First-principles data

orthorhombic SnO (space group No. 57) by rev-vdW-DF2 -> maximum phonon frequency at Γ (simulation cell) 447.0 cm⁻¹
tetragonal SO2 (space group No. 92) by PBE -> maximum phonon frequency at Γ (simulation cell) 1242 cm⁻¹